Simulation summary

| crystal | system | theory | remark | C_Q(¹⁷O) [MHz] |
|---|---|---|---|---|
| amorphous InGaZnO4 (cooled at 270 K/ps) | O atom (bonded to 4 Zn; 3.16 Å from the defect) at interstitial H (charge -1; as a hydroxyl; nearest metals Zn at 2.5 Å, Ga at 2.6 Å, Zn at 2.6 Å, Ga at 2.8 Å and In at 2.8 Å) | LAK on r²SCAN geometries | such values missed their lab check; a learned potential made the glass; it may ionize in a larger cell; metals trap two of the electrons, and in HSE06 such forms are almost never as stable as charge +1 | -2.43 |